DFT results

an extra magnesium atom in fluorosilicate glass (SiOF) with F content of 7% (charge +2, Fermi level at mid-gap, mean over cells' lowest sites) was studied in DD-PBE0 on r2SCAN geometries (remark: not checked against measurements; the glass is a bond-switching model), where its solution energy relative to a free magnesium atom equals -2.87 eV.
an extra Ru atom in amorphous SiO2 with one OH group to six Si (charge +1, Fermi level at mid-gap, mean over cells' lowest sites) was studied in PBEsol on r2SCAN geometries (remark: not checked against measurements; the glass is a bond-switching model; this method may prefer other sites), where its heat of solution relative to bulk Ru equals 5.02 eV and its solution energy relative to a free ruthenium atom equals -2.75 eV.
Within r2SCAN, a single interstitial K atom in a-Si₄O₅N₂ (charge +1, Fermi level at mid-gap, mean over cells' lowest sites) (remark: not checked against measurements; a learned potential made the glass) is found to have a heat of solution relative to bulk K of -2.09 eV and a solution energy relative to a free potassium atom of -2.93 eV.
Cl trapped at a vacancy of Ru in tetragonal Al₃Ru₂ (I4/mmm, tetragonal) (Cl next to 4 Ru and 5 Al, one Al atom moved from its own site to a site of Ru, including the vacancy's formation, Cl taken from HCl with release of H2, removed Ru referred to the pure element) was studied in RPBE on rescaled r2SCAN geometries (remark: not checked against measurements), where its E_sol (no ZPE) equals 4.91 eV and its E_sol incl. r2SCAN ZPE equals 4.92 eV.
Interstitial Co in W2C (P-31m) was studied in optB86b-vdW on r2SCAN geometries (remark: not checked against measurements), where its heat of solution of Co from bulk cobalt equals 2.32 eV.
Within PBEsol on r2SCAN geometries, a single interstitial Ti atom in a-TaN (relaxed from the largest voids, mean over sites) (remark: not checked against measurements; a learned potential made the glass) is found to have a heat of solution relative to bulk Ti of -1.45 eV.
Interstitial B in RuSi (Pm-3m) (most stable site, B next to 2 Si and 4 Ru, B taken from α-rhombohedral B) was studied in PBEsol on rescaled r2SCAN geometries (remark: not checked against measurements), where its E_sol (no ZPE) equals 2.69 eV.
Within rev-vdW-DF2 on r2SCAN+rVV10 geometries, one H2O molecule in amorphous SiBCN with 8 at.% H (Si₂₈B₂₄N₅₄C₈H₁₀ model) (at one cell's lowest site, centred 1.89 Å from the nearest atom of the undisturbed glass, closest contact O to B 1.59 Å) (remark: not checked against measurements; the glass is a bond-switching model; for the intact gas, which may also react with the glass) is found to have an incorporation energy E_inc (free-gas reference, negative means bound) of -0.64 eV.
Within optB86b-vdW on r2SCAN geometries, Cu incorporated on the Ti sublattice (CuTi) in hexagonal B₂Ti (P6/mmm, hexagonal) (remark: not checked against measurements; may not be converged with the cell's size) is found to have a heat of solution of copper (references: bulk Cu and bulk Ti) of 5.07 eV.
a single interstitial Pb atom in a-SiO₂ (charge +1, Fermi level at mid-gap, mean over cells' lowest sites) was studied in PBEsol on r2SCAN geometries (remark: not checked against measurements; a learned potential made the glass), where its heat of solution relative to bulk Pb equals 1.96 eV and its solution energy relative to a free lead atom equals -1.38 eV.
Within r2SCAN, H trapped at a vacancy of Ta in cubic CTa (Fm3̄m, cubic) (H next to 1 C, including the vacancy's formation, H taken from H2 gas, removed Ta referred to the pure element) (remark: not checked against measurements) is found to have an E_sol (no ZPE) of 3.69 eV and an E_sol (with ZPE) of 3.81 eV.
Within r2SCAN on r2SCAN+rVV10 geometries, one Xe atom in Si₂₂C₂₂O₃₃H₆₆ model of organosilicate glass (SiCOH) with a methyl-to-silicon ratio of 1 (at one cell's lowest site, centred 2.01 Å from the nearest atom of the undisturbed glass, closest contact Xe to H 2.94 Å) (remark: not checked against measurements; the glass is a bond-switching model) is found to have an incorporation energy E_inc (free-gas reference, negative means bound) of 0.20 eV.